cubic lanthanum hexaboride (space group Pm-3m), (110) surface, 5.8 Å film
functional: AM05
remark: doubtful: it includes the strain energy of another functional's geometry
surface energy σ: 3.17 J/m^2

chalcopyrite CGSe, (110) surface, 5.9 Å film
functional: DFT (PBE)
remark: doubtful: it includes the strain energy of another functional's geometry
surface energy σ: 0.30 J/m^2

orthorhombic CoNi2Si6 (space group Immm), (100) surface, 3.8 Å film
functional: PET-OMat-S (machine-learned potential)
surface energy σ: 1.38 J/m^2

Al2PAs (space group Pmn21), (100) surface, 3.9 Å film
functional: MACE-MPA-0 (machine-learned potential)
surface energy σ: 0.67 J/m^2

beta-tin elemental silicon (space group I41/amd), (110) surface, 16.9 Å film
functional: PET-OMat-S (machine-learned potential)
surface energy σ: 1.08 J/m^2
expt.: Si (Fd-3m): surface energy = 1.81 J/m² (single crystal, (110) face, double cantilever beam)

rhombohedral Mn4Cu (space group R-3m), (10-11) surface, 8.5 Å film
functional: DFT (PBE)
remark: doubtful: it includes the strain energy of another functional's geometry
surface energy σ: 3.15 J/m^2

monoclinic GaAl2As2Sb (space group Cm), (010) surface, 4.2 Å film
functional: PET-OMAD-S (machine-learned potential)
surface energy σ: 0.57 J/m^2

rhombohedral metallic silver (space group R-3m), (0001) surface, 4.7 Å film
functional: EAM (force field)
surface energy σ: 0.61 J/m^2
expt.: Ag (Fm-3m): mean surface energy = 1.14 J/m² (crystal-vapour)

monoclinic WMoSi4 (space group C2/m), (110) surface, 8.9 Å film
functional: DFT (PBE)
surface energy σ: 2.18 J/m^2

tetragonal Fe2B (space group I4/mcm), (101) surface, 4.8 Å film
functional: r2SCAN+rVV10
remark: doubtful: it includes the strain energy of another functional's geometry
surface energy σ: 2.93 J/m^2

orthorhombic RhCo (space group Pmmn), (100) surface, 7.8 Å film
functional: DFT (r2SCAN)
remark: doubtful: it includes the strain energy of another functional's geometry
surface energy σ: 2.35 J/m^2

trigonal PtCdAl2 (space group P-3m1), (10-10) surface, 14.2 Å film
functional: DFT (PBE)
remark: doubtful: it includes the strain energy of another functional's geometry
surface energy σ: 1.01 J/m^2